First-principles data

[PBE0-D3(BJ)//ωB97X-D3(BJ)] gas-phase dissociative electron attachment e⁻ + Hf(OMe)4(PMe3) → Hf(OMe)4⁻ + PMe3 (remark: not checked against measurements): thermodynamic threshold (T = 0 K) = 1.23 eV
[HISS] V_O defect in the interface region of GeO2 on Ge(001), 0.4 Å into the amorphous GeO2 from interface 1, at a site bonded to 2 Ge (remark: one site in one model; one charge is only metastable; the same calculation in HSE06 missed its lab check): thermodynamic charge-state transition energy (+1/0) from the top of the germanium valence band = -0.21 eV, thermodynamic charge-state transition energy (0/-1) from the top of the germanium valence band = 1.40 eV, thermodynamic charge-state transition energy (0/-2) from the top of the germanium valence band = 1.05 eV
[r2SCAN] amorphous Ga-Zn-O with Ga:Zn = 2:1, O atom (bonded to 2 Ga and 2 Zn at 1.94 to 2.04 Å), defect-free, quenched sample 8 (remark: such values missed their lab check; a learned potential made the glass): ¹⁷O NMR quadrupolar coupling parameter C_Q = -2.21 MHz, electric field gradient asymmetry parameter = 0.80
[G0W0@ωB97X-D3(BJ)//ωB97X-D3(BJ)] gaseous RhO2, name: rhodium dioxide (remark: not checked against measurements): IE of occupied level 13, numbered from the top with degenerate levels merged = 28.6 eV, IE of occupied level 14, numbered from the top with degenerate levels merged = 30.2 eV